TaVO₄ [P2/c], at 600 K
functional: r²SCAN+U
phonon frequency below which 50% of the heat is carried for a grain size of 100 nm: 93 1/cm
phonon frequency below which 90% of the heat is carried for a grain size of 100 nm: 338 1/cm

Ca₂YAgSe₄ [P2/m]
functional: r²SCAN+rVV10
averaged Ag self-IFC: 15 N/m
averaged Ca self-IFC: 81 N/m
averaged Y self-IFC: 108 N/m
averaged Se self-IFC: 87 N/m